## HCl adsorbed on the clean anatase TiO2(001) surface, coverage 0.78 per nm², reacted: split into Cl (on Ti) and H (on O), 1 Cl-H bond opened
r²SCAN+rVV10 results
remark: not checked against measurements; the real surface's reconstruction is left out; other products may be lower
reactive adsorption energy from the gas (negative if exothermic): -2.29 eV